Compound  Space group  System  Functional  Average outward movement of the atoms coordinating the defect site [Å]  Largest displacement of a host atom [Å]
GaAl3PAs3  R3m  neutral antisite Al on the As sublattice (next to 3 Al and 1 Ga), 32-site supercell  GGA-PBE  0.072  0.098
AlGaMgO4  R3m  neutral O vacancy (next to 3 Ga), 28-site supercell  GGA-PBEsol  -0.168  0.168
MgZnF4  Cmmm  neutral antisite Mg on the Zn sublattice, 24-site supercell  LDA  -0.034  0.043
cubic ZnS  -  neutral S vacancy, 32-site supercell  GGA-PBE  -0.244  0.472
HfZrCN  R-3m  neutral antisite Hf on the Zr sublattice, 32-site supercell  GGA-PBEsol  -0.021  0.028
antifluorite Rh2P  -  neutral antisite P on the Rh sublattice, 24-site supercell  GGA-PBE  0.113  0.113
InAlPSb  P3m1  neutral Sb vacancy, 36-site supercell  r²SCAN  -0.177  0.607
Ti3Ir3GeSi2  P3  neutral antisite Ir on the Si sublattice (next to 6 Ir and 3 Ti), 27-site supercell  GGA-PBEsol  0.039  0.456
rutile SnO2  P42/mnm  neutral Sn vacancy, 24-site supercell  GGA-PBEsol  0.088  0.101
Nb2Se3Te  P3m1  neutral Se vacancy (site 1 of 3), under +1% of biaxial strain in the (0001) plane, 24-atom cell  PBE+D3(BJ)  0.200  0.476
GeSi2  Cm  neutral Ge vacancy (site 1 of 4), 36-site supercell  GGA-PBE  -0.192  0.293
Sn2S2SeTe  P3m1  neutral Se vacancy, 24-site supercell  PBE+D3(BJ)  0.002  0.633
HfZrTi4N6  P-1  neutral Ti vacancy (site 1 of 2), 24-site supercell  r²SCAN  0.090  0.103
Ti2GaC MAX phase  -  neutral Ga vacancy, 32-site supercell  GGA-PBEsol  0.003  0.032
Zr3Ag4Ge2  P31m  neutral Ag vacancy (9-fold site), 27-site supercell  GGA-PBE  -0.215  0.451
PtCu3Al6  P3m1  neutral antisite Al on the Cu sublattice (site 2 of 3), 30-site supercell  r²SCAN  0.047  0.153